DFT results

## PtAl2 [I4/mcm]
DFT-PBEsol results
mean density of states in a window of roughly ±0.2 eV centred on EF: 0.382 states/eV per atom

## ScInO3 [R-3], (0001) surface plane, 4.8 Å thin film
DFT-PBE results
surface energy per unit area: 1.1 J m⁻²

## HfO2 [P42/nmc], (100) surface, 3.6 Å film
rev-vdW-DF2 results
remark: doubtful: it includes the strain energy of another functional's geometry
surface energy per unit area: 1.2 J m⁻²

## HfZr2TiSi4 [Pm], neutral Si vacancy (site 1 of 4), 32-atom cell, from the pure elements
DFT (r2SCAN) results
formation energy: 2.8 eV